In–O bond cleavage in In(OH)₂(H₂O)-OIn(OH)₂(H₂O) (a cluster model of In₂O₃) by HBr in aqueous solution, 3 further explicit waters, etchant at 1 mol/L, its parts already together, a path on which the metal first binds the new group
functional: ωB97M-V/SMD//B3LYP-D4
remark: this method missed its lab check; the change with temperature is unreliable; a structure keeps a stray imaginary mode; the metal has fewer neighbors than in many solids, so may react far more easily than its film; the metal may hold too few waters; ωB97M-V's barriers on metals are below measured ones; forms with a further bridge, which can be much lower, were left out
largest free energy barrier at 80 °C measured from the reactants or any preceding minimum: 36.1 kJ/mol
log10 of the pseudo-first-order Eyring rate constant per bond in s⁻¹ at 80 °C and 1 mol/L preassociated etchant: 7.5

SiH₂-Si + HO₂⁻ reaction (aqueous Si-Si oxidation, Si(100) modeled as an edge of the H-terminated Si10 cage), 3 further explicit waters, etchant at 1 mol/L, multistep oxidation
functional: LC-ωPBE-D3(BJ)/SMD//B3LYP-D4
remark: this method missed its lab check; the change with temperature is unreliable
per-bond log10 TST rate (rate in s⁻¹) for 1 M etchant at T = 80 °C: 0.8